Computed values

Formula & Method & Remark & Result \\
\hline
niobium-doped WS2 with a dopant concentration of 10^20.7 cm⁻³, annealed at 425 °C after growth at 925 °C, an anion share of 0.8 and a hydrogen partial pressure of 10^−3.5 bar & our DFT code (r2SCAN) & hydrogen from H2 or its compound with the anion, whichever gives it the lower chemical potential & log₁₀ of the hole density in cm⁻³ 20.70; acceptor ionisation energy 0.110 eV; supersaturation expressed as a chemical potential difference -0.0442 eV \\
Nb-doped WSe2 (10^20.55 cm⁻³) grown at 900 °C with an anion share of 0.5 & VASP (PBEsol with hybrid band edges) & - & log₁₀ of the hole density in cm⁻³ 20.55; log₁₀ solid solubility (cm⁻³) 20.69; supersaturation expressed as a chemical potential difference -0.0771 eV \\
AlAs with an InAs content of 20%, doped with 10^20.4 Be atoms/cm³ and 10^19.7 Se atoms/cm³, after growth at 900 °C with anion share 0.65 & VASP (PBEsol with hybrid band edges) & - & log₁₀ of the hole density in cm⁻³ 18.88; acceptor ionisation energy 0.0581 eV; log₁₀(compensating charge density/cm⁻³) 19.94; supersaturation expressed as a chemical potential difference 0.108 eV \\
4H-SiC:Al ([Al] = 10^19.2 cm⁻³, growth temperature 1600 °C, anion share 1) & VASP (PBEsol) & - & log₁₀ of the hole density in cm⁻³ 18.44; log₁₀ solid solubility (cm⁻³) 20.13; supersaturation expressed as a chemical potential difference -0.652 eV \\
Be-doped BAs (10^19.34 cm⁻³) grown at 875 °C with an anion share of 1 & our DFT code (r2SCAN) & - & log₁₀ of the hole density in cm⁻³ 19.34; acceptor ionisation energy 0.0464 eV; log₁₀ solid solubility (cm⁻³) 19.47; supersaturation expressed as a chemical potential difference -0.0603 eV \\
Si, doped with 10^20.16 cm⁻³ Ga and 10^20.1 cm⁻³ Sn, grown at 1200 °C & VASP (PBEsol with hybrid band edges) & - & log₁₀ of the hole density in cm⁻³ 20.16; supersaturation expressed as a chemical potential difference 0.0687 eV \\
Na-doped SnS (10^18.8 cm⁻³) grown at 300 °C with an anion share of 0.7 & VASP (PBEsol with hybrid band edges) & - & log₁₀ of the hole density in cm⁻³ 18.80; log₁₀ solid solubility (cm⁻³) 19.54; supersaturation expressed as a chemical potential difference -0.179 eV \\
crystal of germanium grown at 550 °C with gallium impurities at a density of 10^20.41 cm⁻³ & our DFT code (r2SCAN) & - & log₁₀ of the hole density in cm⁻³ 20.41; acceptor ionisation energy 0.00847 eV \\
CuAlO2, doped with 10^20.58 cm⁻³ Mg, grown at 1100 °C with anion share 0.6 and copper share 1 and 10^−0.5 bar of hydrogen, annealed at 550 °C & our DFT code (r2SCAN) & hydrogen from H2 or its compound with the anion, whichever gives it the lower chemical potential & log₁₀ of the hole density in cm⁻³ 19.41; log₁₀(compensating charge density/cm⁻³) 13.76; supersaturation expressed as a chemical potential difference -0.722 eV \\
SnSe, doped with 10^19.95 cm⁻³ Na, grown at 700 °C with anion share 1 & our DFT code (r2SCAN) & - & log₁₀ of the hole density in cm⁻³ 20.44; acceptor ionisation energy 0.00104 eV; supersaturation expressed as a chemical potential difference -0.233 eV \\
Be-doped GaAs (10^15.9 cm⁻³) grown at 900 °C with an anion share of 0.4 & VASP (PBEsol with hybrid band edges) & - & log₁₀ of the hole density in cm⁻³ 16.08; log₁₀(compensating charge density/cm⁻³) 14.15; log₁₀ solid solubility (cm⁻³) 20.05; supersaturation expressed as a chemical potential difference -1.67 eV \\
diamond (C) containing 10^19.4 B atoms/cm³, synthesized in 10^−1 bar of hydrogen at 1700 °C and subsequently heat-treated at 600 °C & HSE (25% exact exchange, 33% in cubic BN) defect energies in mass action & hydrogen from H2 or its compound with the anion, whichever gives it the lower chemical potential & log₁₀ of the hole density in cm⁻³ 17.72; log₁₀ solid solubility (cm⁻³) 19.82; supersaturation expressed as a chemical potential difference -0.301 eV \\
Mg-doped AlSb (10^19.3 cm⁻³) grown at 900 °C with an anion share of 1 & VASP (PBEsol with hybrid band edges) & - & log₁₀ of the hole density in cm⁻³ 19.23; log₁₀ solid solubility (cm⁻³) 19.51; supersaturation expressed as a chemical potential difference -0.0654 eV \\
550 °C-annealed GaP with a GaAs content of 30% and magnesium doping of 10^18.3 cm⁻³ (growth conditions: 1000 °C, anion share 0.9, 10^−1 bar hydrogen) & our DFT code (r2SCAN) & - & log₁₀ of the hole density in cm⁻³ 18.21; acceptor ionisation energy 0.0337 eV; log₁₀(compensating charge density/cm⁻³) 15.76; log₁₀ solid solubility (cm⁻³) 19.12; supersaturation expressed as a chemical potential difference -0.369 eV \\
Zn-doped GaSb (10^17.6 cm⁻³) grown at 500 °C with an anion share of 0.55 & our DFT code (r2SCAN) & - & log₁₀ of the hole density in cm⁻³ 17.84; supersaturation expressed as a chemical potential difference -0.971 eV \\
zinc-doped GaP with a dopant concentration of 10^19.6 cm⁻³, annealed at 500 °C after growth at 1000 °C, an anion share of 0.55 and a hydrogen partial pressure of 10^−2 bar & HSE (33% exact exchange) defect energies in mass action & - & log₁₀ of the hole density in cm⁻³ 19.47; log₁₀(compensating charge density/cm⁻³) 18.56; supersaturation expressed as a chemical potential difference -0.00886 eV \\